First-principles data

We ran r²SCAN on Ca3YIn4 (P4/mmm) and found that its mean Bader basin volume (Ca) is 15.5 Å³, its mean Bader basin volume (Y) is 18.8 Å³ and its mean Bader basin volume (In) is 39.3 Å³. When Fe4Pd4Pt (I4/mmm) is calculated with r²SCAN, the mean Bader basin volume (Fe) is 11.4 Å³, the mean Bader basin volume (Pd) is 15.5 Å³ and the mean Bader basin volume (Pt) is 17.9 Å³. When Mg5InSn6 (Immm) is calculated with r²SCAN, the mean Bader basin volume (Mg) is 8.0 Å³, the mean Bader basin volume (In) is 27.3 Å³ and the mean Bader basin volume (Sn) is 36.8 Å³. We ran r²SCAN+U on Ag2NiTeO6 (P-1) and found that its mean Bader basin volume (Ag) is 15.0 Å³, its mean Bader basin volume (Ni) is 9.5 Å³, its mean Bader basin volume (Te) is 8.7 Å³ and its mean Bader basin volume (O) is 11.9 Å³. We ran r²SCAN on DyTiO3Cl (C2/m) and found that its mean Bader basin volume (Dy) is 14.0 Å³, its mean Bader basin volume (Ti) is 7.0 Å³, its mean Bader basin volume (O) is 13.7 Å³ and its mean Bader basin volume (Cl) is 27.1 Å³. We ran r²SCAN on PuTc4As2 (Cmmm) and found that its mean Bader basin volume (Pu) is 20.8 Å³, its mean Bader basin volume (Tc) is 15.3 Å³ and its mean Bader basin volume (As) is 18.5 Å³. We ran r²SCAN on MgPdP (P21/m) and found that its mean Bader basin volume (Mg) is 5.7 Å³, its mean Bader basin volume (Pd) is 19.1 Å³ and its mean Bader basin volume (P) is 22.1 Å³. When LaRh12B6 (R-3m) is calculated with r²SCAN, the mean Bader basin volume (La) is 20.9 Å³, the mean Bader basin volume (Rh) is 14.5 Å³ and the mean Bader basin volume (B) is 7.4 Å³. We ran r²SCAN on K3Ge2Nb3O13 (P-62m) and found that its mean Bader basin volume (K) is 18.3 Å³, its mean Bader basin volume (Ge) is 7.6 Å³, its mean Bader basin volume (Nb) is 9.0 Å³ and its mean Bader basin volume (O) is 14.8 Å³. We ran r²SCAN+U+rVV10 on Ra2NiBr6 (P21/c) and found that its mean Bader basin volume (Ra) is 31.3 Å³, its mean Bader basin volume (Ni) is 11.0 Å³ and its mean Bader basin volume (Br) is 33.7 Å³. When TlYHgF6 (P312) is calculated with r²SCAN, the mean Bader basin volume (Tl) is 32.4 Å³, the mean Bader basin volume (Y) is 12.7 Å³, the mean Bader basin volume (Hg) is 19.4 Å³ and the mean Bader basin volume (F) is 18.0 Å³. We ran r²SCAN on Ca3Pd5Al2 (P4/mbm) and found that its mean Bader basin volume (Ca) is 13.8 Å³, its mean Bader basin volume (Pd) is 27.5 Å³ and its mean Bader basin volume (Al) is 7.6 Å³.